First-principles data

Fr2ThF6 (Immm, No. 71); DFT-r2SCAN; hull distance 15 meV atom⁻¹; density ρ 6.42 g/cm³; formation energy with SOC -3.802 eV/atom
Pt$_2$ZrIn (Pmmn); DFT-r2SCAN; Pt 5d projected DOS at the Fermi level (states/eV per Pt atom) 0.35; Zr 4d projected DOS at the Fermi level (states/eV per Zr atom) 0.88; In 5s projected DOS at the Fermi level (states/eV per In atom) 0.042; In 5p projected DOS at the Fermi level (states/eV per In atom) 0.43
Ni5Al3Ge2 (Cmcm); DFT-r2SCAN; plasma frequency 4.47 eV; rms band velocity at the Fermi level 5.33 ×10⁵ m/s; interconnect figure of merit ρλ 14.1 ×10⁻¹⁶ Ω m²; minimum plasma frequency 2.90 eV; Drude plasma energy (maximum over directions) 6.10 eV; figure of merit ρλ along the optimal transport axis 8.52 ×10⁻¹⁶ Ω m²
Co2MnTe3 (P21/m); r²SCAN+rVV10; net magnetization 0.00 Bohr magnetons per atom
tapiolite-(Mn) (manganese tantalate); r²SCAN+U; average Bader charge of Mn 1.60 e; average Bader charge of Ta 3.05 e; average Bader charge of O -1.28 e
Ba2ZnTeS5 (Cmc21); r²SCAN+rVV10 shifted to the HSE06 gap; computed absorption onset energy minus bandgap 0.67 eV; threshold energy for direct absorption of 10 per micrometer 2.58 eV; 589 nm absorption coefficient due to k-conserving transitions 2.8 per μm; ideal PCE at 0.5 μm absorber thickness (direct transitions only) 18.3 %
Zr$_4$V$_4$Ni$_3$Ru (Amm2); DFT-r2SCAN; average Bader charge of Zr 1.22 e; average Bader charge of V 0.10 e; average Bader charge of Ni -1.01 e; average Bader charge of Ru -2.25 e
Mg3In4Al (I4/mmm); DFT-r2SCAN; volume per atom 22.3 Å^3/atom
Sc$_{10}$In$_3$Sb$_3$ (P$\bar{6}$2m), 121Sb Mössbauer spectroscopy; DFT-r2SCAN; antimony isomer shift referenced to InSb 1.60 mm/s; quadrupolar coupling constant at the Sb nucleus -4.28 mm/s; principal component of the electric field gradient at the antimony site 9.77 ×10²¹ V/m²; EFG asymmetry (Sb) 0.02
VAuZn (Cmcm); DFT-r2SCAN; average Bader charge of V 0.82 e; average Bader charge of Au -1.00 e; average Bader charge of Zn 0.18 e
Ca2CoO4 (Immm); r²SCAN+U; Co 3d electron count per atom (filled states) 6.9; centre of gravity of the occupied Co 3d states with respect to the Fermi energy -3.84 eV; O 2p electron count per atom (filled states) 5.2; centre of gravity of the occupied O 2p states with respect to the Fermi energy -2.15 eV
GdFeO3 (Pnma); r²SCAN+U; average Bader charge of Gd 2.16 e; average Bader charge of Fe 1.89 e; average Bader charge of O -1.35 e